Calculated properties

DFT (PBE) predicts that tetragonal HfZrSi2O8 (I-4m2) has a harmonic mean of the directional hole effective masses of 2.292 mₑ.